## calcite-type aluminium orthoborate
DFT (r2SCAN) results
calculated minimum direct energy gap: 6.95 eV

## Ba₁₁Fe₆O₄₀As₈ [C2]
DFT (r2SCAN) results
formation energy: -2.21 eV atom⁻¹

## ZrAl₂S₅ [P3m1]
r2SCAN+rVV10 results
D_calc: 3.04 g cm⁻³
energy above the convex hull of competing phases: 26 meV per atom
cohesive energy: 5.04 eV atom⁻¹

## BeB₂O₄ [I-42d]
DFT (r2SCAN) results
D_calc: 3.42 g cm⁻³
energy above the convex hull of competing phases: 124 meV per atom
cohesive energy: 6.52 eV atom⁻¹

## BeSi₂Sb₂ [R-3m]
r2SCAN+rVV10 results
formation energy: 0.20 eV atom⁻¹

## Hf₃O₅ [P-1]
DFT (r2SCAN) results
atomic volume: 12.3 Å³/atom

## Fe₂O₅ [I422]
r2SCAN+U results
maximum altermagnetic spin splitting: 0.30 eV
avg. altermagnetic splitting ΔE_avg: 0.074 eV
energy by which the lowest altermagnetic ordering is favored over its best non-AM competitor: 26.5 meV per magnetic atom

## VTi₃N₄ [R-3m]
DFT (r2SCAN) results
bulk elastic modulus: 282 GPa

## Cu₂TaSrAs₃ [R3m]
DFT (r2SCAN) results
atomic volume: 19.6 Å³/atom

## GeSb4Se4 [P-3m1]
r2SCAN+D4 results
formation energy: -0.17 eV atom⁻¹

## Mg₃Si₄B₆F₄₀ [C2]
hybrid DFT (HSE06) results
calculated bandgap: 10.32 eV

## Cu₃H₂Si₄CO₁₄ [P-1]
r2SCAN+U+rVV10 results
shear modulus G: 31 GPa
Young's modulus E: 79 GPa

## MoP₂ (molybdenum diphosphide) [Pnnm]
r2SCAN+rVV10 results
formation energy: -0.24 eV atom⁻¹

## AlZn₂Au₄Ag [P4/mmm]
r2SCAN+rVV10 results
atomic volume: 16.0 Å³/atom

## BaFe2S4 [I422]
DFT (r2SCAN) results
net spin moment: 0.00 μ_B/atom

## ThMnN₃ [Pm-3m]
DFT (PBEsol) results
atomic volume: 10.7 Å³/atom

## Sr3Mo2Al3 [Cmcm]
DFT (r2SCAN) results
formation energy: 0.22 eV atom⁻¹

## ZrTi2C [P-3m1]
DFT (r2SCAN) results
atomic volume: 15.7 Å³/atom

## GeSe₂S [Pna2₁]
HSEsol results
formation energy: -0.24 eV atom⁻¹

## TiNi₂O₅ [P1]
r2SCAN+U results
maximum atomic magnetic moment μ_max: 1.24 μB
magnetization: 0.30 T
unsigned degree of spin polarisation at EF: 100 %
ferromagnetic stabilization energy relative to the lowest competing magnetic order: 20.3 meV per magnetic atom

## CrAg₂Si [P4mm]
DFT (r2SCAN) results
atomic volume: 14.8 Å³/atom

## SnPbO₄ [P2/c]
DFT (r2SCAN) results
formation energy: -1.39 eV atom⁻¹

## Sc₄As₂S₃ [I4/mmm]
r2SCAN+rVV10 results
formation energy: -1.81 eV atom⁻¹

## Os₃Zr₈HfB₁₂ [Pmmm]
DFT (r2SCAN) results
shear modulus G: 181.5 GPa
Young's modulus E: 434 GPa